First-principles data

compound & case & functional & remark & E$_{ad}$ (negative values indicate attraction to the surface) [eV] \\
\hline
NMe3 adsorbed on bare RuO2(110) & coverage 0.85 per nm², intact & rev-vdW-DF2 & the same calculation in r2SCAN+rVV10 missed its lab check & -1.71 \\
α-quartz SiO$_2$(0001) (9.7 geminal silanols per nm²) with adsorbed CO & intact molecule, surface coverage 0.70 nm^-2 & CCSD(T)-corrected RPA+rSE//r2SCAN+rVV10 & this method missed its lab check & -0.13 \\